crystal  symmetry  case  theory  remark  result
InGa2N3  Cmc2_1  -  HSE06  -  calculated band gap Eg 2.19 eV
Cs3AcF6  P21/c  -  DD-r2SCANH with spin-orbit coupling  -  smallest vertical gap relative to the band gap Eg, both from DD-r2SCANH 0.00 eV
CsYbS2  P6_3/mmc  -  r2SCAN+rVV10  -  shear modulus 26 GPa; E-modulus 66 GPa
La5Ge4  Pnma  -  r²SCAN  the magnetic order is undecided  highest magnetic moment on any atom 0.13 Bohr magnetons; saturation magnetization 0.04 T; unsigned degree of spin polarisation at EF 16 %
DyCuSn  P6_3mc  -  r²SCAN  -  density 8.96 g/cm3; formation energy ΔEcp relative to the most competing phases -84 meV per atom; DOS at the Fermi level 0.12 per eV per atom
HoPdGa4  Cmcm  -  BEEF-vdW  -  density 8.09 g/cm3; DOS at the Fermi level 0.29 per eV per atom
Cd2Ge2As3P  C2  (40-1) surface plane  r2SCAN+rVV10  may be polar  surface energy σ 0.83 J m⁻²
Ca12Ag5In  Immm  -  r²SCAN  -  atomic volume 31.3 Å³/atom